Simulation summary

HSE06 hybrid DFT run on Pb₃GeO₆ (R-3, #148), cell parameters taken from Pb₃SnO₆ finished: calculated E_g (direct) = 1.498 eV